Simulation summary

compound	symmetry	case	method	result
CoMn	Pm-3m	(110) in-plane biaxial strain of +3.6%, no out-of-plane cell relaxation	PBEsol+DMFT	maximum dynamically screened moment of a d shell in the paramagnetic state 3.419 μB; max. d-shell μ_inst 3.607 μB
Ru2TaZr	Fm-3m	-	PBEsol+DMFT	maximum dynamically screened moment of a d shell in the paramagnetic state 0.140 μB; max. d-shell μ_inst 1.492 μB; mass enhancement factor 1.128
CaMn2P2	P21/m	-	PBEsol+DMFT	maximum dynamically screened moment of a d shell in the paramagnetic state 1.470 μB; max. d-shell μ_inst 2.406 μB; mass enhancement factor 2.692
BaCoIn3	Pm-3m	with the lattice vectors of BaRuIn3	PBEsol+DMFT	maximum dynamically screened moment of a d shell in the paramagnetic state 0.267 μB; max. d-shell μ_inst 1.430 μB; mass enhancement factor 1.269